We ran r²SCAN on a Zn atom (neighbours O at 1.88, 1.89, 2.06 and 2.49 Å; nearest metal Ga at 2.92 Å; 2.95 Å from the defect) at interstitial H (charge +1; as a hydroxyl; nearest metals Ga at 2.3 Å, Ga at 2.6 Å, In at 2.7 Å, Zn at 3.0 Å and Ga at 3.2 Å) in amorphous 1:4:1 indium-gallium-zinc oxide (remark: not checked against measurements; a learned potential made the glass; without the cell's charged background, about 0.2 eV higher per unit of positive charge; with the core hole its sign may differ) and found that its initial-state Zn 1s binding energy relative to the average for zinc in the defect-free film is 1.08 eV and its Zn 1s BE shift (initial state only, same atom, defective minus pristine) is 0.52 eV.